Cl-covered Si(100)-p(2×1) with all dimers doubly occupied (one Cl per dimer Si), C atom (in C2H4O; bonded to H, O and C, and to Si of the surface) of reacted MeCHO (inserted into a surface Si-Si bond), surface coverage 0.85 nm⁻²; r²SCAN+rVV10 (remark: other products may be lower); d_C-H: 1.10 Å; d_C-O: 1.44 Å; length of the C–C bond: 1.51 Å; C–Si bond length to the surface: 1.89 Å; height above the topmost non-hydrogen atom of the adsorbate-free surface: -0.5 Å
IGZO [P2/m, monoclinic], zinc vacancy next to hydrogen at an interstitial site, Ga and Zn ordered in rows, charge 0, spin 1/2, about C1 symmetry, nucleus: Zn with 4 O at 1.97 to 2.00 Å, 2.0 Å from the atom with the most spin; DFT-HSE06 (remark: this charge is never the stable one); quadrupole coupling constant of ⁶⁷Zn: 10.4 MHz; EFG asymmetry parameter η: 0.69; Voronoi spin population of the atom: -0.001 electrons; PAW-sphere s spin population of the atom: -0.004 electrons; integrated p spin density inside the atomic PAW sphere: -0.006 electrons; d-projected spin magnetization within the atom's PAW sphere: 0.008 electrons
amorphous HfO2 with 6.7×10¹⁴ OH/cm², reaction O-H* + Ru(EtCp)(dmpd) → O-Ru(EtCp)* + Hdmpd (Ru(EtCp)(dmpd) = (2,4-dimethylpentadienyl)(ethylcyclopentadienyl)ruthenium), 1.19 nm² periodic slab model; optB88-vdW//r²SCAN+rVV10 (remark: not checked against measurements; one patch of a glass that a learned potential made); reaction energy from the separated reactants to the adsorbed products: -0.93 eV; net reaction energy with reactants and products at infinite separation: 0.34 eV; desorption energy of the gaseous by-product: 1.27 eV
pseudomorphic Pb/TaC(100) with a clean substrate surface; r²SCAN+rVV10; lattice misfit of the film to the substrate, relative to the film's own fcc (100) (positive = film under tensile strain): -10.1 %
amorphous SiO2 with 4.1×10¹⁴ OH/cm², HfCl4 adsorbed on a full inhibitor layer of pivalic acid (bound by tBuCOOH + OH* → C5H9O2* + H2O; 2.8 per nm²), less one molecule per cell,, in-plane cell area 1.45 nm², pressure of the gas 10 Pa; transition-state theory on r²SCAN+rVV10 (remark: not checked against measurements; one patch of a glass that a learned potential made; the slab has a lower form; with estimated vibrations); base-10 logarithm of the equilibrium fractional coverage of the intact adsorbate at 250 °C, without reactions: -1.9
bare Ru(0001), reaction Ru(tmm)(CO)3 → Ru(tmm)(CO)2* + CO* (Ru(tmm)(CO)3 = tricarbonyl(trimethylenemethane)ruthenium) at a full inhibitor layer of hexanethiol (bound by HexSH → C6H13S* + ½ H2; 5.7 per nm²), less one molecule per cell,, 1.57 nm² cell, gas at 10 Pa; transition-state theory on optB88-vdW//r²SCAN+rVV10 (remark: not checked against measurements; from a constrained structure, not a true saddle; the inhibitors move aside, over an unknown barrier; the top may be a constrained point on the way into the layer; with estimated vibrations); Arrhenius activation energy at 250 °C, relative to the adsorbed state: 1.34 eV; log10 of the rate constant from the adsorbed state in s⁻¹ at 250 °C: 0.0; log10 k_r (reverse reaction, k_r in s⁻¹) at 250 °C: -0.1; log10 of the fraction of impinging molecules that react at 250 °C: -11.3
splitting of SiH3-Cl at the Si-Cl bond by F⁻ under aqueous conditions, 3 additional explicit water molecules, 1 M etchant, associative mechanism; r²SCAN-D4/SMD//B3LYP-D4 (remark: this method missed its lab check; no saddle was found, so a constrained structure stands in for it); G(TS2) − G(separated reactants) for the Si–Cl bond-breaking step at 25 °C: -10.0 kJ mol⁻¹
4H-silicon carbide, sulfur on the carbon site, polytype 4H, defect charge 0, C position with 4-fold Si coordination at 1.88-1.90 Å; DFT-r2SCAN (remark: such values missed their lab check; the frozen core may make Si's shifts 10 to 20% too large); mean initial-state Si 2p binding energy shift of 3 atoms at 2.2 Å from the defect centre, relative to the pristine crystal: 0.62 eV; initial-state ΔBE(Si 2p) vs. defect-free crystal (single atom at r = 2.5 Å from defect center): -0.60 eV
gaseous ZnI⁻, singlet, anion of: zinc monoiodide; ωB97X-D3(BJ); Hirshfeld charge q(Zn): -0.30 e; Hirshfeld charge q(I): -0.70 e
amorphous In-Ga-Zn-O (In:Ga:Zn = 1:1:2), O atom (bonded to 2 In, 1 Ga and 1 Zn; to 2 In and 2 Zn without the defect; 3.55 Å from the defect) at interstitial H (charge -1; as a hydroxyl; nearest metals Zn at 2.4 Å, Zn at 2.5 Å, In at 2.7 Å, Zn at 2.8 Å and Zn at 3.3 Å); DFT-r2SCAN (remark: not checked against measurements; a learned potential made the glass; metals trap two of the electrons, and in HSE06 such forms are almost never as stable as charge +1; includes a lasting rearrangement of the glass; without the cell's charged background, about 0.2 eV higher per unit of positive charge; with the core hole its sign may differ); initial-state oxygen 1s core-electron binding energy minus its mean value in the film without defects: -0.20 eV; initial-state O 1s core-level binding energy shift relative to the same atom in the defect-free structure: -0.07 eV
CH3CHO adsorbed on the Rh(111) surface; optB88-vdW//rev-vdW-DF2 (remark: the same calculation in rev-vdW-DF2 missed its lab check on binding energies; some starts fell apart, so it may be short-lived); harmonic free energy of adsorption at 10 Pa and 200 °C: 0.35 eV; harmonic free energy of adsorption at 10 Pa and 300 °C: 0.62 eV; harmonic free energy of adsorption at 10 Pa and 400 °C: 0.90 eV
bond scission of adsorbed CH2CNCH2 that gives CH2NC* and CH2* on the Si-terminated (111) surface of CoSi2; harmonic transition-state theory on RPBE//rev-vdW-DF2; log10 of the forward rate constant in s⁻¹ at 200 °C: 6.9; log10 of the forward rate constant in s⁻¹ at 300 °C: 8.0; log10 of the forward rate constant in s⁻¹ at 400 °C: 8.8; base-10 logarithm of the per-site reverse rate constant in s⁻¹ at 300 °C and unit coverages: 6.9